DFT results

* anatase TiO2 [I41/amd], Al on Ti's site next to N on O's site, charge +1, spin 1/2, about Cs symmetry, nucleus: Ti with 6 O at 1.91 to 1.97 Å, 4.3 Å from the atom with the most spin, mean of 2 alike: r²SCAN on HSE06 geometries (remark: in a test radical the isotropic part was over 25% off the all-electron value) isotropic HFCC of titanium-47 -1.17 MHz, axial component of the ⁴⁷Ti hyperfine tensor, (A∥ − a_iso)/2 -0.14 MHz
* monoclinic HfO2 [P21/c], Ti on Hf's site next to Zr on Hf's site, charge -2, spin 1, about C1 symmetry, nucleus: Ti with 7 O at 2.14 to 2.34 Å, part of the defect and with the most spin: PBEsol on HSE06 geometries (remark: transition-metal guests' couplings missed their lab check; much of the isotropic part may be the PAW potential's error; the orbital term is left out, and may be large) isotropic HFCC of titanium-47 27.8 MHz
* rocksalt magnesia, defect pair of a Ti dopant on a Mg site and a Mg-site vacancy, charge -1, spin 1/2, about Cs symmetry, nucleus: Ti with 6 O at 1.95 to 2.17 Å, part of the defect and with the most spin: DD-PBE0 on HSE06 geometries (remark: transition-metal guests' couplings missed their lab check; much of the isotropic part may be the PAW potential's error; the orbital term is left out, and may be large) isotropic HFCC of titanium-47 45.6 MHz
* HfZrO4 [Pc], Sc on Hf's site next to Ti on Hf's site, polar orthorhombic phase, Hf and Zr in alternate (001) planes, charge 0, spin 1/2, about C1 symmetry, nucleus: Ti with 7 O at 1.86 to 2.34 Å, part of the defect, 2.16 Å from the atom with the most spin: PBEsol on HSE06 geometries (remark: transition-metal guests' couplings missed their lab check; a lower, rearranged state exists; much of the isotropic part may be the PAW potential's error; the orbital term is left out, and may be large) isotropic HFCC of titanium-47 2.35 MHz